Crystal, Case, Functional, Remark, Electron energy at the ionization cross section maximum [eV]
gaseous POF3, name: phosphoryl fluoride, binary-encounter-Bethe (BEB) theory on G0W0 levels//ωB97X-D3(BJ), not checked against measurements, 112
gaseous SiCl3(OtBu), name: (tert-butoxy)trichlorosilane, binary-encounter-Bethe (BEB) theory on G0W0 levels//ωB97X-D3(BJ), not checked against measurements, 74
gaseous As(CF3)2, name: bis(trifluoromethyl)arsenic, binary-encounter-Bethe (BEB) theory on G0W0 levels//ωB97X-D3(BJ), not checked against measurements, 106
gaseous InHCl2, name: dichlorohydridoindium, binary-encounter-Bethe (BEB) theory on G0W0 levels//ωB97X-D3(BJ), not checked against measurements, 71